Computed values

## ScAl2B6 (P6/mmm), (11-21) surface
r2SCAN results
work function Φ: 4.09 eV